DFT-HSE06 run on Cu3AuS2 (space group R-3m, rhombohedral) finished: theoretical E_g (direct) = 2.79 eV, theoretical band gap with SOC = 2.58 eV, density = 5.79 g/cc, energy above the convex hull of competing phases = 12 meV/atom
r²SCAN+U run on La3BeAlO7 (space group P63, hexagonal) finished: formation energy per atom = -3.5 eV/atom
r²SCAN+rVV10 run on Cs5Sc2Te4 (space group P-3m1) finished: density = 3.97 g/cc, cohesive energy = 3.06 eV/atom, D(E_F) = 0.454 per eV per atom
DFT-r2SCAN run on GeAs (space group C2/c) finished: atomic volume = 27 Å³ per atom
the study of adsorption in HSE06 (starting from r²SCAN's structures) run on Ti2InN (space group P63/mmc), (10-10) surface finished: HSE06 adsorption energy of Cl = -1.84 eV
DFT-r2SCAN run on Mn3ScN4 (space group Pm-3m, cubic) finished: atomic volume = 10 Å³ per atom
DFT-HSE06 run on K2PbZnO4 (space group P2/c) finished: theoretical E_g (direct) = 2.79 eV
DFT-r2SCAN run on Ca7Mg2Te4Se5 (space group Imm2, orthorhombic) finished: static permittivity ε_s in the screened Coulomb potential of a point charge = 14.7
DFT-PBEsol run on NaLi5Zn6V5SbO24 (space group P1, triclinic), neutral missing oxygen atom, O-rich chemical potentials finished: formation energy = 2.0 eV
DFT-HSE06 run on Sn4O7(NO3)2 (space group P21) finished: theoretical E_g (direct) = 2.76 eV, theoretical band gap with SOC = 2.74 eV
DFT-r2SCAN run on LiLuMg6 (space group P-43m, cubic) finished: shear modulus = 16 GPa, Young's modulus of elasticity = 42 GPa
r²SCAN+rVV10 run on NaZn3AlSe5 (space group P212121) finished: shear modulus = 27 GPa, Young's modulus of elasticity = 68 GPa
DFT-HSE06 run on Mg9Sb2AsN3 (space group Cmmm, orthorhombic), carriers: holes finished: m_h* in the lightest direction (HSE06) = 0.22 mₑ, m_h* in the heaviest direction (HSE06) = 0.61 mₑ, assured hole DOS mass m_dh calculated with the HSE06 hybrid functional = 0.41 mₑ, valence band complexity factor N_v*K* from HSE06 = 1.2, assured valence-band Fermi surface complexity factor N_v*K* from HSE06 = 1.2, HSE06 minimum direct VB1–VB2 splitting near the VBM = 0.03 eV
DFT-PBEsol run on La3BC2N (space group Cmcm, orthorhombic) finished: density = 6.43 g/cc, energy above the convex hull of competing phases = 12 meV/atom, D(E_F) = 0.32 per eV per atom
DFT-r2SCAN run on CaLu2Hf3N6 (space group C2/m, monoclinic) finished: shear modulus = 169 GPa, Young's modulus of elasticity = 404 GPa
DFT-r2SCAN run on Rh2ZnGa (space group Fm-3m, cubic), neutral missing gallium atom finished: M_tot(with vacancy) − M_tot(pristine) = 0.00 μB
DFT-r2SCAN run on PbLaRhTiO6 (space group Pc, monoclinic) finished: magnetization M = 0.0 Bohr magnetons per atom
DFT-r2SCAN run on Al3V3O8 (space group R3m, rhombohedral) finished: atomic volume = 10 Å³ per atom
DFT-r2SCAN run on Mg2ZnBeSe4 (space group I-4, tetragonal) finished: atomic volume = 23 Å³ per atom
DD-r²SCANH with spin-orbit coupling run on Cu2Al2Te3Se (space group C2, monoclinic) finished: theoretical E_g = 2.0 eV
DFT-r2SCAN run on HfTi2TaNbC4N (space group Cm, monoclinic) finished: K_0 = 284 GPa
DFT-r2SCAN run on Ni8Pt8B (space group Amm2, orthorhombic) finished: density = 15.61 g/cc, energy above the convex hull of competing phases = 20 meV/atom, cohesive energy = 5.37 eV/atom, D(E_F) = 0.89 per eV per atom
DFT-r2SCAN run on CuZn3Zr4N8 (space group Cm, monoclinic) finished: shear modulus = 76 GPa, Young's modulus of elasticity = 200 GPa
r²SCAN+D4 run on ErCl2 (erbium dichloride) (space group F-43m, cubic) finished: atomic volume = 25 Å³ per atom